DFT results

a Ge vacancy near the interface of SiO2 on Si0.75Ge0.25(001) strained to Si, 2.1 Å into the Si0.75Ge0.25 from interface 1, at a site bonded to 1 Ge + 3 Si
functional: HSE06
remark: one site in one model
net spin moment (charge state +2): 0.00 μB
shortest distance across the vacancy, Si-Ge (charge state +2): 2.47 Å

an adatom of Li on free-standing monolayer 2H-MoS2
functional: HSE06
remark: such sites, shapes and spins missed their lab check
net spin moment (charge +1): 0.0 μB
distance from the Li atom to its nearest neighbour, S (charge +1): 2.41 Å
height of the Li atom above the sheet's outer atomic plane (charge +1): 1.55 Å
Bader charge of the Li atom (charge +1): 0.91 e
net spin moment (charge 0): 1 μB
distance from the Li atom to its nearest neighbour, S (charge 0): 2.37 Å

oxygen vacancy near the interface between nitrided SiO₂ and the polar faces of 4H-SiC, 3.0 Å into the amorphous SiO2 from interface 1, the Si face, (0001), of 4H-SiC against nitrided SiO2, at a site bonded to 2 Si
functional: HSE06
remark: one site in one model
net spin moment (charge state 0): 0.00 μB
shortest distance across the vacancy, Si-Si (charge state 0): 2.32 Å

V_O near the a-HfO₂/a-InGa₃Zn₂O₈ interface, 6.3 Å into the amorphous InGa3Zn2O8 from interface 2, at a site bonded to 3 Ga + 1 Zn
functional: HSE06
remark: one site in one model
net spin moment (charge state +2): 0.00 μB
shortest distance across the vacancy, Ga-Zn (charge state +2): 3.01 Å